Calculated properties

tin–lutetium neutral-atom pair in isolation, classical trajectories on the repulsive branch of the lowest potential curve found, at the stated c.m. energy | scalar-relativistic ωB97M-V (remark: not checked against measurements) | elastic momentum-transfer cross section Qm at 100 eV: 5.52 Å² | elastic momentum-transfer cross section Qm at 300 eV: 3.52 Å² | elastic momentum-transfer cross section Qm at 1000 eV: 2.01 Å² | elastic momentum-transfer cross section Qm at 3000 eV: 1.13 Å²
magnesium–mercury neutral-atom pair in isolation, classical trajectories on the repulsive branch of the lowest potential curve found, at the stated c.m. energy | scalar-relativistic LDA (remark: not checked against measurements) | elastic momentum-transfer cross section Qm at 100 eV: 4.02 Å² | elastic momentum-transfer cross section Qm at 300 eV: 2.43 Å² | elastic momentum-transfer cross section Qm at 1000 eV: 1.24 Å² | elastic momentum-transfer cross section Qm at 3000 eV: 0.622 Å²
neon–bismuth neutral-atom pair in isolation, classical trajectories on the repulsive branch of the lowest potential curve found, at the stated c.m. energy | scalar-relativistic Hartree-Fock (remark: not checked against measurements) | elastic momentum-transfer cross section Qm at 100 eV: 3.84 Å² | elastic momentum-transfer cross section Qm at 300 eV: 2.33 Å² | elastic momentum-transfer cross section Qm at 1000 eV: 1.18 Å² | elastic momentum-transfer cross section Qm at 3000 eV: 0.579 Å²
an isolated pair of neutral He and Hg atoms, lowest electronic state found, classical scattering by the repulsive part of the potential, by centre-of-mass energy | scalar-relativistic MP2 (remark: not checked against measurements) | elastic momentum-transfer cross section Qm at 100 eV: 1.86 Å² | elastic momentum-transfer cross section Qm at 300 eV: 0.958 Å² | elastic momentum-transfer cross section Qm at 1000 eV: 0.415 Å² | elastic momentum-transfer cross section Qm at 3000 eV: 0.165 Å²
an isolated pair of neutral Mn and Cu atoms, lowest electronic state found, classical scattering by the repulsive part of the potential, by centre-of-mass energy | scalar-relativistic ωB97M-V (remark: not checked against measurements) | elastic momentum-transfer cross section Qm at 100 eV: 3.29 Å² | elastic momentum-transfer cross section Qm at 300 eV: 1.99 Å² | elastic momentum-transfer cross section Qm at 1000 eV: 1.06 Å² | elastic momentum-transfer cross section Qm at 3000 eV: 0.560 Å²
nickel–platinum neutral-atom pair in isolation, classical trajectories on the repulsive branch of the lowest potential curve found, at the stated c.m. energy | scalar-relativistic MP2 (remark: not checked against measurements; less sure, as one determinant describes the pair poorly; far from CCSD(T), as second order isn't enough) | elastic momentum-transfer cross section Qm at 100 eV: 4.20 Å²
aluminum–hafnium neutral-atom pair in isolation, classical trajectories on the repulsive branch of the lowest potential curve found, at the stated c.m. energy | scalar-relativistic CCSD(T) (remark: not checked against measurements; less sure, as one determinant describes the pair poorly) | elastic momentum-transfer cross section Qm at 100 eV: 3.93 Å² | elastic momentum-transfer cross section Qm at 300 eV: 2.33 Å² | elastic momentum-transfer cross section Qm at 1000 eV: 1.18 Å² | elastic momentum-transfer cross section Qm at 3000 eV: 0.596 Å²
cobalt–tin neutral-atom pair in isolation, classical trajectories on the repulsive branch of the lowest potential curve found, at the stated c.m. energy | scalar-relativistic r2SCAN (remark: not checked against measurements) | elastic momentum-transfer cross section Qm at 100 eV: 4.36 Å² | elastic momentum-transfer cross section Qm at 300 eV: 2.75 Å² | elastic momentum-transfer cross section Qm at 1000 eV: 1.47 Å² | elastic momentum-transfer cross section Qm at 3000 eV: 0.788 Å²
argon–molybdenum neutral-atom pair in isolation, classical trajectories on the repulsive branch of the lowest potential curve found, at the stated c.m. energy | scalar-relativistic CCSD(T) (remark: not checked against measurements) | elastic momentum-transfer cross section Qm at 100 eV: 4.11 Å² | elastic momentum-transfer cross section Qm at 300 eV: 2.46 Å² | elastic momentum-transfer cross section Qm at 1000 eV: 1.26 Å² | elastic momentum-transfer cross section Qm at 3000 eV: 0.606 Å²
bromine–antimony neutral-atom pair in isolation, classical trajectories on the repulsive branch of the lowest potential curve found, at the stated c.m. energy | scalar-relativistic ωB97M-V (remark: not checked against measurements) | elastic momentum-transfer cross section Qm at 100 eV: 5.12 Å² | elastic momentum-transfer cross section Qm at 300 eV: 3.19 Å² | elastic momentum-transfer cross section Qm at 1000 eV: 1.77 Å² | elastic momentum-transfer cross section Qm at 3000 eV: 0.924 Å²
indium–cesium neutral-atom pair in isolation, classical trajectories on the repulsive branch of the lowest potential curve found, at the stated c.m. energy | scalar-relativistic LDA (remark: not checked against measurements) | elastic momentum-transfer cross section Qm at 100 eV: 5.85 Å² | elastic momentum-transfer cross section Qm at 300 eV: 3.69 Å² | elastic momentum-transfer cross section Qm at 1000 eV: 2.10 Å² | elastic momentum-transfer cross section Qm at 3000 eV: 1.12 Å²
selenium–lutetium neutral-atom pair in isolation, classical trajectories on the repulsive branch of the lowest potential curve found, at the stated c.m. energy | scalar-relativistic PBE0 (remark: not checked against measurements) | elastic momentum-transfer cross section Qm at 100 eV: 4.76 Å² | elastic momentum-transfer cross section Qm at 300 eV: 3.02 Å² | elastic momentum-transfer cross section Qm at 1000 eV: 1.70 Å² | elastic momentum-transfer cross section Qm at 3000 eV: 0.950 Å²
niobium–hafnium neutral-atom pair in isolation, classical trajectories on the repulsive branch of the lowest potential curve found, at the stated c.m. energy | scalar-relativistic ωB97M-V (remark: not checked against measurements) | elastic momentum-transfer cross section Qm at 100 eV: 4.75 Å² | elastic momentum-transfer cross section Qm at 300 eV: 3.17 Å² | elastic momentum-transfer cross section Qm at 1000 eV: 1.86 Å² | elastic momentum-transfer cross section Qm at 3000 eV: 1.04 Å²
argon–ruthenium neutral-atom pair in isolation, classical trajectories on the repulsive branch of the lowest potential curve found, at the stated c.m. energy | scalar-relativistic CCSD(T) (remark: not checked against measurements; less sure, as one determinant describes the pair poorly) | elastic momentum-transfer cross section Qm at 100 eV: 3.89 Å² | elastic momentum-transfer cross section Qm at 300 eV: 2.40 Å² | elastic momentum-transfer cross section Qm at 1000 eV: 1.28 Å² | elastic momentum-transfer cross section Qm at 3000 eV: 0.621 Å²
fluorine–bromine neutral-atom pair in isolation, classical trajectories on the repulsive branch of the lowest potential curve found, at the stated c.m. energy | scalar-relativistic LDA (remark: not checked against measurements) | elastic momentum-transfer cross section Qm at 100 eV: 2.58 Å² | elastic momentum-transfer cross section Qm at 300 eV: 1.60 Å² | elastic momentum-transfer cross section Qm at 1000 eV: 0.770 Å² | elastic momentum-transfer cross section Qm at 3000 eV: 0.346 Å²
yttrium–tellurium neutral-atom pair in isolation, classical trajectories on the repulsive branch of the lowest potential curve found, at the stated c.m. energy | scalar-relativistic LDA (remark: not checked against measurements) | elastic momentum-transfer cross section Qm at 100 eV: 5.59 Å² | elastic momentum-transfer cross section Qm at 300 eV: 3.44 Å² | elastic momentum-transfer cross section Qm at 1000 eV: 1.88 Å² | elastic momentum-transfer cross section Qm at 3000 eV: 0.999 Å²